Calculated properties

When the adsorbed product of the step WF4* → WF3* + F* (earlier: WF6 dissociates at its bond to F, then the fragment gives F to the face) on clean (0001) surface of ruthenium (coverage 0.99 per nm²) is calculated with r2SCAN on r2SCAN+rVV10 geometries (remark: the product may have lower forms), the Φ (with adsorbate) is 6.07 eV.
We ran r2SCAN on r2SCAN+rVV10 geometries on intact adsorbed EtOH on bare Cu(111) (coverage 1.14 per nm²) and found that its Φ (with adsorbate) is 3.83 eV.